First-principles data

1. alpha-quartz SiO2 [P3221], C on Si's site next to interstitial F: HSE (remark: C_Si–F_i(+1) can rearrange into a lower defect; C_Si–F_i can rearrange into a lower defect) total magnetisation (charge state +1) 0 μB
2. CaAs2O6 [P-31m, trigonal], Er_Ca: r2SCAN with HSE06 band edges non-4f unpaired-electron count for net charge +1 0.00, non-4f unpaired-electron count for net charge 0 1, non-4f unpaired-electron count for net charge -1 0.00